Formula, Space group, Case, Functional, Result
B-doped Si (10^19.45 cm⁻³) grown at 1200 °C, -, -, VASP (PBEsol with hybrid band edges), log10 of the hole concentration in cm⁻³ 19.45; thermal ionisation energy of the acceptor 0.0274 eV; dopant chemical potential relative to saturation -0.256 eV
LaRhSi2, Cmcm, (0 0 1) face, r2SCAN+rVV10, surface energy 1.51 J/m^2